DFT results

With rev-vdW-DF2//r2SCAN+rVV10, we obtain for the etch step (*O)3SiF + ClF3(g) → (*O)2SiF2 + *OClF2 (ClF3 breaking the Si-O back bond) on amorphous SiO2 with 4.1 F per nm² (at the Si that starts bonded to F at 1.56, O at 1.61, O at 1.62 and O at 1.64 Å, whose 1.64 Å bond breaks, 1.45 nm² cell) (remark: r2SCAN+rVV10 missed its lab check on barriers; a lower path may exist; one patch of a glass that a learned potential made; one site of one small amorphous model; the surface is metastable, as it has a lower form) an activation energy Ea with respect to the adsorbed reactant state of 0.71 eV, a TS energy relative to isolated reactants of 0.28 eV, an Ea (reverse) of 1.50 eV and an effective activation energy Ea,eff (greatest rise from any state to any later state) of 0.71 eV.
Calculations on the reaction F* + H* → HF(g) (recombinative desorption) at two bonded surface atoms (Ge-F and Ge-H) on H/Ge(110) surface, H-covered everywhere but the reaction site (A = 1.36 nm² per surface cell) with RPBE//r2SCAN+rVV10 (remark: r2SCAN+rVV10 missed its lab check on barriers) yield a forward reaction barrier, Ea,fwd of 1.97 eV and a reverse barrier from the adsorbed products of 0.84 eV.
Calculations on the reaction Si-H* + Si(NMe2)4 → Si-Si(NMe2)3* + HNMe2 (ligand exchange on a hydrogen-ended surface) on Si(100)-2×1 fully terminated by H–Si–Si–H dimers (in-plane supercell area of 1.18 nm²) with RPBE//r2SCAN+rVV10 (remark: not checked against measurements; a higher saddle may lie on the way; the saddle covers only part of the step) yield a reaction barrier with respect to the adsorbed initial state of 2.63 eV, a TS energy relative to isolated reactants of 3.07 eV, a reverse barrier from the adsorbed products of 1.91 eV and an overall barrier height including desorption, max(Ej − Ei) over all states i and later states j of 3.07 eV.
Calculations on the etch step (*N)2(*NH)SiF + HF(g) → (*N)2SiF2···*NH2 (HF adding across the Si-N back bond (to *NH)) on β-Si3N4(0001) with a NH2 coverage of 6.0 nm⁻² and a NH coverage of 6.0 nm⁻² (surface area of 1.50 nm² per cell) with rev-vdW-DF2//r2SCAN+rVV10 (remark: r2SCAN+rVV10 missed its lab check on barriers) yield an energy barrier from the adsorbed state of 1.38 eV, a transition state energy with respect to the separated reactants of 0.64 eV and an Eb,rev of 0.42 eV.